- tetragonal VCoNiSi6 [I4mm], +2% (001) biaxial strain: GGA-PBE volume per atom 14 Å^3/atom
- Cd6S3Se2Te [Cm]: GGA-PBEsol volume per atom 27 Å^3/atom
- tetragonal SrAl2ZrO6 [P4/mmm]: GGA-PBEsol volume per atom 10 Å^3/atom
- tetragonal ordered Hf0.5Zr0.5O2 [P-4m2]: LAK volume per atom 11 Å^3/atom